First-principles data

| compound | space group | theory | remark | enthalpy of mixing ΔH_mix from the Fmm2 end members In2Al2P3As and Ga2Al2P3As [meV atom⁻¹] |
|---|---|---|---|---|
| InGaAl2P3As | No. 8 | DFT-HSE06 | doubtful: it includes the strain energy of another functional's geometry | -0.722 |